Computed values

DFT (PBEsol) predicts that tetragonal Zn2Pt4MgGe in P4/mmm, tetragonal has a ΔE_f of -0.6 eV atom⁻¹.
PET-MAD-S 1.6 (machine-learned potential) gives cubic AlRuNbMg in F-43m, cubic a Hill shear modulus of 64.54 GPa, a polycrystalline Young's modulus (Hill) of 170.1 GPa, a c11 of 212.0 GPa, a c12 of 127.3 GPa, a c44 of 85.58 GPa and a Poisson's ratio (Hill) of 0.318.
r2SCAN-L predicts that the (110) orthorhombic VNi2P3 surface in Pmc21, orthorhombic (9.0 Å thick layer) has a work function Φ of 5.2 eV.
r2SCAN+SOC predicts that the (001) surface of Zr2ZnN in Cmcm (4.4 Å film) has a N(E) within ~0.2 eV of E_F of 0.623 states/eV per atom.
r2SCAN meta-GGA predicts that BaSrMg2Si2 in P4mm has a lattice parameter a of 4.592 angstrom and a length of lattice vector c of 7.723 angstrom.
r2SCAN meta-GGA predicts that the (101) surface of Ru4CoAl5 in P4/mmm (11.6 Å film) has a N(E) within ~0.2 eV of E_F of 0.723 states/eV per atom.
optB88-vdW predicts that Sc_Zr in tetragonal AuZr2Ge2 in P4/mbm, tetragonal (1 out of 12) has a N(E) within ~0.4 eV of E_F of 0.410 states/eV per atom.
r2SCAN meta-GGA gives Ca2CoCu2O5 in Cmmm a net magnetization of 0.3 μB/atom.
DFT (PBEsol) predicts that orthorhombic Al2SnO4 in Ama2, orthorhombic has a theoretical largest eigenvalue gap in the neighborhood of the Fermi level of 3.525 eV and a theoretical gap between the highest occupied and lowest unoccupied levels of 3.525 eV.
HSE06 hybrid DFT gives monoclinic ZnMg3Ca in P21/m, monoclinic a N(E) within ~0.2 eV of E_F of 0.424 states/eV per atom.
r2SCAN meta-GGA gives Ru_i^0 in hexagonal RuY6Sb2 in P-62m, hexagonal (supercell size: 27 atoms) a maximum displacement of a host atom from its unrelaxed position of 1.195 angstrom.
r2SCAN meta-GGA gives monoclinic Al11Sr3 in C2/m, monoclinic a N(E) within ~0.4 eV of E_F of 0.355 states/eV per atom.
r2SCAN meta-GGA gives the (100) tetragonal MoTa4 surface in I4/m, tetragonal (10.9 Å thick layer) a work function Φ of 4.0 eV.
TASK predicts that rhombohedral LaGaO3 in R-3c has a m_e* of 0.56 m_e.
DFT (PBEsol) predicts that Cu_Mg in monoclinic Zn3MgSSe3 in Cm, monoclinic (1 out of 4) has a theoretical largest eigenvalue gap in the neighborhood of the Fermi level of 1.380 eV and a theoretical gap between the highest occupied and lowest unoccupied levels of 0.000 eV.
PBE0 gives orthorhombic Ba2Cs4Cl4IBr3 in Amm2, orthorhombic a theoretical bandgap of 5.7 eV.